Compound & Space group & Method & Remark & Directionally averaged hole effective mass (harmonic mean) [m_0] \\
\hline
rhombohedral La2AlGaO6 & R-3, no. 148 & DFT-PBE & doubtful & 1.652 \\